ordered W0.5Mo0.5 [#65], +0.5% [001] uniaxial strain by DFT-PBE → volume per atom 16 Å^3/atom
Zn4S3Se [Pm], +1.5% uniaxial strain along [001], other dimensions held by DFT-r2SCAN → hole effective mass (harmonic mean over directions) 0.438 m₀, strain-induced change in total energy 1.484 meV/atom, uniaxial stress (tension positive) 1.699 GPa
wurtzite zinc(II) sulfide [#186], initial structure: wurtzite by DFT-PBEsol → formation energy from the elements -0.8 eV/atom [experiment: ZnS (cubic (α), F-43m): formation enthalpy -209 kJ/mol]
ordered In0.5Al0.5Sb [#160] by DFT (LDA) → c33 97.86 GPa, c44 23.87 GPa, ν (Hill average) 0.276, empirical Vickers hardness estimate 4.069 GPa, longitudinal wave velocity of the polycrystalline aggregate 4.103 km s⁻¹, transverse elastic wave velocity in the polycrystal 2.284 km s⁻¹